First-principles data

formula & symmetry & theory & remark & net magnetization [μB/atom] \\
\hline
Sn5SbTe4 & I4/m & r2SCAN+rVV10 & - & 0.00 \\
Cs2TeO2F4 & I4/mmm & r²SCAN & - & 0.00 \\
Os3Ca2B5 & C2 & r²SCAN & - & 0.00 \\
Sr3Ir & Pnma & r2SCAN+rVV10 & - & 0.00 \\
InBa3N & Pm-3m & r²SCAN & - & 0.00 \\
CuPtScDy & Pmc2_1 & r²SCAN & 4f moments left out & 0.00 \\
MnFe14Si & Cmmm & r²SCAN & - & 2.43 \\
Hf16Sc7AgN16 & Fmmm & r²SCAN & - & 0.00 \\
Li3GaF6 & R3 & r²SCAN & - & 0.00 \\
AuAgO2 & P2_1/c & r²SCAN & - & 0.00 \\
W8GaSc7Sr16O48 & P-1 & r2SCAN+U & the magnetic order is undecided & 0.10 \\
LuMg2SbO6 & R3 & r²SCAN & - & 0.00 \\
Cu11Y3 & Immm & r²SCAN & - & 0.00 \\
Zn2PdTi3 & P4mm & r2SCAN+rVV10 & the magnetic order is undecided & 0.04 \\
tau4-Al3FeSi2 & Pbcn & GGA-PBEsol & - & 0.00 \\
Bi2O2Se & I4/mmm & r²SCAN & - & 0.00 \\
U3Co2Ni4 & Cmcm & r²SCAN & the magnetic order is undecided & 0.00 \\
ScBiO4 & Cmmm & HSE06 & - & 0.00 \\
GaVO3 & P63/mmc & r2SCAN+U & the magnetic order is undecided & 0.40 \\
Sr5Ge2N6 & P2_12_12_1 & r²SCAN & - & 0.00 \\
Hf7TaO16 & P1 & r²SCAN & the magnetic order is undecided & 0.04 \\
TaYGeH & P4/nmm & r2SCAN+rVV10 & - & 0.00 \\
Dy2Rh3Si5 & C2/c & r²SCAN & 4f moments left out & 0.00 \\
Sn6In5 & C2/m & r2SCAN+rVV10 & - & 0.00 \\